First-principles data

crystal; space group; case; theory; theoretical band gap [eV]
Heusler Pd₂YSb; -; -; HSE06; 0.0
orthorhombic CuO (copper(II) oxide); Cmce; initial space group Cmc21; LDA; 0.0
tetragonal Zn₂GeTe₄; I4̄2m; -; PBEsol+D3(BJ); 0.6
hexagonal BaAs; P6₃/mmc; -; PBEsol+D3; 0.0
hexagonal MoS₂ (molybdenum disulphide); P6̄m2; (0001) plane strained biaxially by +3%, remaining dimensions unchanged; non-SCC DFTB+LJ (tight binding); 1.2
monoclinic C₂N₄O₄S₃; C2/c; -; DD-r²SCANH; 4.1
W2N3; P63/mmc; at 3 GPa; LDA; 0.0
monoclinic NiPtCo₆; C2/m; uniaxial [100] strain of -2.4%; HSE06; 0.0